ωB97X-D3(BJ) run on the transition state of the gas-phase protolysis Ta(OH)2F3 + H2O → Ta(OH)3F2 + HF, singlet path finished: interatomic distance R(H-F) of the incipient bond = 0.94 Å, H–F Mayer bond order (forming bond) = 0.92
harmonic transition-state theory on rev-vdW-DF2 run on splitting of surface-bound H₂O₂ into surface-bound OOH and one hydrogen adatom on rhodium (111) precovered with methylcyclopentadienyl at an areal density of 1.9 nm⁻², lateral cell area: 1.57 nm² (remark: this method missed its lab check on clean surfaces' barriers) finished: log10(k1/s⁻¹), forward step, T = 200 °C = 9.3, log10(k1/s⁻¹), forward step, T = 300 °C = 9.9, log10(k1/s⁻¹), forward step, T = 400 °C = 10.4
rev-vdW-DF2 run on saddle point for C migration into the W(100) surface, C coverage 1.2 × 10¹⁴ cm⁻², lowest-energy adsorption site ↔ lowest-energy subsurface site no deeper than 2.15 Å finished: height of the carbon atom over the uppermost atoms of the pristine surface = -0.31 Å, d_min(C–W) = 1.97 Å, AIM atomic charge q_C = -1.25 e
r2SCAN on r2SCAN+rVV10 geometries run on clean (100)-oriented TiN surface, N atom (in C4H13N2Si; bonded to 2 C and Si, and to Ti of the surface) of the adsorbed product of the step SiH(NMe2)3 → SiH(NMe2)2* + NMe2*, surface coverage 0.86 nm⁻² (remark: the program warned about the relaxation's electronic state; the product may have lower forms) finished: initial-state Bader charge of N (no core hole) = -1.42 e